DFT results

scandium silver oxide ScAg2O4 (No. 88) by DFT (PBEsol) => mean atomic volume 11.3 A^3/atom
ilmenite-type ZnSnO3 (R-3) by DFT (PBEsol) => mean atomic volume 11.5 A^3/atom
GaAl4N5 (I4/m) by DFT (PBEsol) => mean atomic volume 8.5 A^3/atom
palladium gold tin arsenide Pd3Au2SnAs2 (No. 8) by DFT (PBEsol) => mean atomic volume 17.4 A^3/atom
BaCaAg2TeSF2 (Imm2) by DFT (PBEsol) => mean atomic volume 20.3 A^3/atom
Mg3Zn3Se4O2 (No. 155) by MACE-MPA-0+D3(BJ) (machine-learned potential) => mean atomic volume 19.1 A^3/atom
intermetallic Mn3Co5 (No. 25) by DFT (PBEsol) (remark: doubtful) => mean atomic volume 10.2 A^3/atom
intermetallic TiCu8 (No. 139) by r²SCAN+D3(BJ)-ATM => mean atomic volume 11.9 A^3/atom
Cu2CdGeSeS3 (No. 8) by DFT (r2SCAN) => mean atomic volume 20.6 A^3/atom
intermetallic FeCoPt5Ni3 (No. 8) by DFT (PBEsol) => mean atomic volume 13.0 A^3/atom
palladium platinum silver oxide PdPtAg2O4 (No. 10) by DFT (r2SCAN) => mean atomic volume 13.4 A^3/atom
magnesium cadmium zinc selenide MgCdZnSe3 (No. 156) by hybrid DFT (HSE06) => mean atomic volume 26.1 A^3/atom
Ga2Al2AsSb3 (Cm) by PET-MAD-S 1.6 (machine-learned potential) => mean atomic volume 27.5 A^3/atom
Pt4Pd4Bi (I4/mmm) by MACE-MPA-0 (machine-learned potential) => mean atomic volume 16.5 A^3/atom
Ti3NiAg2Al15 (Cm) by DFT (PBEsol) => mean atomic volume 15.9 A^3/atom
intermetallic Au5Cu2 (No. 15) by PET-OMAD-S (machine-learned potential) => mean atomic volume 15.5 A^3/atom
Hf3ZrRu4Co16 (P-43m) by DFT (PBEsol) => mean atomic volume 12.3 A^3/atom
Ti4RuPd (P4/mmm) by DFT (r2SCAN) => mean atomic volume 15.5 A^3/atom
intermetallic YSc4 (No. 139) by PET-OMAD-S (machine-learned potential) => mean atomic volume 24.9 A^3/atom
InAl3P2As2 (No. 38) by GFN1-xTB (tight binding) => mean atomic volume 22.6 A^3/atom
monoclinic dysprosium niobate by DFT (PBEsol) => mean atomic volume 12.1 A^3/atom
intermetallic CoNiCu2 (No. 160) by EAM (force field) => mean atomic volume 11.4 A^3/atom
BaMnP2S8 (No. 147) by MACE-MPA-0 (machine-learned potential) => mean atomic volume 22.1 A^3/atom
K3OBr (No. 127) by r²SCAN+D3(BJ)-ATM => mean atomic volume 27.4 A^3/atom